Calculated properties

Compound	Symmetry	Case	Functional	Remark	r_min(La–As), charge state q = +1 [Å]	La displacement from the ideal lattice site, charge state +1 [Å]	r_min(La–As), charge state q = 0 [Å]	La displacement from the ideal lattice site, charge state 0 [Å]
ordered AlSb₀.₅As₀.₅	P4̄m2	La-for-Al substitution, an ordered alloy	DD-RSH-CAM	this charge state isn't settled	2.83	1.11	2.84	0.93